{"formula": "SrScCu2", "sg": "P4/mmm", "xc": "r2SCAN", "average Bader volume per Sr atom [Å^3]": 20.6, "average Bader volume per Sc atom [Å^3]": 12.2, "average Bader volume per Cu atom [Å^3]": 26.0}
{"formula": "K2NaTlP2", "sg": "Ibam", "xc": "r²SCAN+rVV10", "calculated direct band gap with SOC [eV]": 0.97}
{"formula": "ordered Cs0.2K0.8Br", "sg": "Immm", "xc": "r²SCAN+rVV10 shifted to the HSE06 gap", "threshold energy for direct absorption of 1 per micrometer [eV]": 5.58, "calculated absorption onset relative to the band gap [eV]": 0.02, "threshold energy for direct absorption of 10 per micrometer [eV]": 6.39, "direct contribution to the absorption coefficient at 589 nm [per μm]": 0.00, "ideal solar cell efficiency η (thickness L = 0.5 μm, direct absorption) [%]": 0.0}
{"formula": "TaCo2Cu", "sg": "P4/mmm", "xc": "r2SCAN", "tantalum 5d density of states at the Fermi energy per eV per tantalum atom": 0.17, "cobalt 3d density of states at the Fermi energy per eV per cobalt atom": 0.090, "copper 3d density of states at the Fermi energy per eV per copper atom": 0.047}